r²SCAN run on cubic Sr2Au6Al (Fm-3m) finished: ωp = 5.73 eV, RMS Fermi velocity = 10.3 ×10⁵ m/s, ρ0λ product = 15.9 ×10⁻¹⁶ Ω m²
r²SCAN run on tetragonal Y2NiRh3Ga4 (P-4m2) finished: compression modulus = 134 GPa